First-principles data

We ran PET-MAD (a learned potential, unrelaxed) on Se in a void of the film (site 1, with 4 Ti and 6 Si as neighbours) at a contact of amorphous Ti0.50Si0.50 on Si, wide sample 1 and found that its segregation energy from the bulk is 4.18 eV.
When O on 2 ML Pb/Tl(0001) under +4% strain is calculated with PET-MAD (a learned potential), the O adsorption energy at 1/4 ML is -2.58 eV, the O adsorption energy from 1/4 to 1/2 ML is -2.65 eV, the O adsorption energy from 1/2 to 1 ML is -2.71 eV and the upright O vibration at 1/4 ML is 244 cm⁻¹.